{"formula": "Ti₅CN₄", "sg": "R-3m", "xc": "the RPA on formation and cohesion (on r2SCAN's orbitals)", "RPA cohesive energy [eV atom⁻¹]": 6.53}
{"formula": "Zr₃O", "sg": "R-3c", "xc": "the RPA on formation and cohesion (on r2SCAN's orbitals)", "RPA cohesive energy [eV atom⁻¹]": 6.56}